- bixbyite In2O3, point defect O_i, charge -1, spin 1/2, about C1 symmetry, nucleus: In with 6 O at 2.14 to 2.23 Å, 3.64 Å from the atom with the most spin: r2SCAN on HSE06 geometries (remark: this charge is never the stable one) NQCC of ¹¹⁵In 143 MHz, net unpaired spin inside the atomic Voronoi polyhedron -0.001 electrons